Computed values

We ran HSE06 hybrid DFT on CsCaSbCl6 in P312 (+1% biaxial (0001) strain at constant perpendicular cell length) and found that its absorption edge at α = 10 μm⁻¹ is 4.485 eV, its reflectance at 589 nm is 7.533 %, its RI at 589 nm is 1.757, its extinction coefficient k at 589 nm is 0.000, its RI at 193 nm is 2.359 and its extinction coefficient k at 193 nm is 0.614.
We ran DFT (PBEsol) on FeSi-type RuGe (ε_[001] = -0.75%, uniaxial) and found that its absorption edge at α = 10 μm⁻¹ is 0.312 eV, its reflectance at 589 nm is 53.19 %, its RI at 589 nm is 4.336, its extinction coefficient k at 589 nm is 2.929, its RI at 193 nm is 2.409 and its extinction coefficient k at 193 nm is 2.889.
We ran HSE06 hybrid DFT on BeHg2Te3 in Cmc2_1 and found that its absorption edge at α = 10 μm⁻¹ is 2.307 eV, its reflectance at 589 nm is 32.92 %, its RI at 589 nm is 3.664, its extinction coefficient k at 589 nm is 0.308, its RI at 193 nm is 1.858 and its extinction coefficient k at 193 nm is 2.401.
We ran GW (G0W0 from HSE06) on Ge2ZrSnO6 in P4/mmm and found that its absorption edge at α = 10 μm⁻¹ is 3.448 eV, its reflectance at 589 nm is 21.81 %, its RI at 589 nm is 2.753, its extinction coefficient k at 589 nm is 0.000, its RI at 193 nm is 1.226 and its extinction coefficient k at 193 nm is 1.803.
When YLuH2O2S2 in Pm (under biaxial strain of +2.4% in the (001) plane) is calculated with TASK, the absorption edge at α = 10 μm⁻¹ is 4.953 eV, the reflectance at 589 nm is 11.89 %, the RI at 589 nm is 2.052, the extinction coefficient k at 589 nm is 0.000 and the extinction coefficient k at 193 nm is 1.023.
When Ag6Si2O7 (silver pyrosilicate) in P2/c (ε = +3% along [010], all other strain components zero) is calculated with GW (G0W0 from PBEsol), the absorption edge at α = 10 μm⁻¹ is 2.669 eV, the reflectance at 589 nm is 17.10 %, the RI at 589 nm is 2.403, the extinction coefficient k at 589 nm is 0.119, the RI at 193 nm is 2.026 and the extinction coefficient k at 193 nm is 0.836.
We ran TASK on Sr2ZrO2Se2 in I4/mmm (on the lattice of Sr2ZrO2S2) and found that its absorption edge at α = 10 μm⁻¹ is 3.421 eV, its reflectance at 589 nm is 16.32 %, its RI at 589 nm is 2.355, its extinction coefficient k at 589 nm is 0.000, its RI at 193 nm is 2.749 and its extinction coefficient k at 193 nm is 0.983.
We ran HSE06 hybrid DFT on Sr2AgO2I in R-3m (lattice parameters set to Sr2AgO2Br values) and found that its absorption edge at α = 10 μm⁻¹ is 4.374 eV, its reflectance at 589 nm is 11.51 %, its RI at 589 nm is 2.027, its extinction coefficient k at 589 nm is 0.000, its RI at 193 nm is 1.822 and its extinction coefficient k at 193 nm is 0.491.
We ran SCAN on Al3GaN4 in Pm-3m and found that its absorption edge at α = 10 μm⁻¹ is 6.056 eV, its reflectance at 589 nm is 15.85 %, its RI at 589 nm is 2.323, its extinction coefficient k at 589 nm is 0.000, its RI at 193 nm is 3.111 and its extinction coefficient k at 193 nm is 0.296.
We ran r2SCAN meta-GGA on Ga2Al3P5 in Cm (-1.5% uniaxial strain along [100]) and found that its absorption edge at α = 10 μm⁻¹ is 3.496 eV, its reflectance at 589 nm is 26.80 %, its RI at 589 nm is 3.147, its extinction coefficient k at 589 nm is 0.000, its RI at 193 nm is 1.634 and its extinction coefficient k at 193 nm is 3.049.
We ran GAM on AgBC4N4 in P-43m (+0.8% biaxial strain in the (001) plane) and found that its absorption edge at α = 10 μm⁻¹ is 4.722 eV, its reflectance at 589 nm is 6.250 %, its RI at 589 nm is 1.667, its extinction coefficient k at 589 nm is 0.000, its RI at 193 nm is 2.008 and its extinction coefficient k at 193 nm is 0.014.
We ran HSE06 hybrid DFT on CaTiNb2O8 in I-4m2 and found that its absorption edge at α = 10 μm⁻¹ is 4.355 eV, its reflectance at 589 nm is 13.43 %, its RI at 589 nm is 2.157, its extinction coefficient k at 589 nm is 0.000, its RI at 193 nm is 2.387 and its extinction coefficient k at 193 nm is 0.595.